DFT results

DFT (PBEsol) predicts that a Si-I(110) slab (5.8 Å film, hydrogen-capped) has a nucleus-to-nucleus film thickness excluding hydrogen atoms of 3.807 Å and a minimum pair distance r<sub>min</sub> (H atoms omitted) of 2.341 Å. DFT (PBEsol) predicts that the (001) surface of diamond-cubic Ge [Fd-3m] (4.3 Å film, hydrogen-capped) has a nucleus-to-nucleus film thickness excluding hydrogen atoms of 2.749 Å and a minimum pair distance r<sub>min</sub> (H atoms omitted) of 2.431 Å.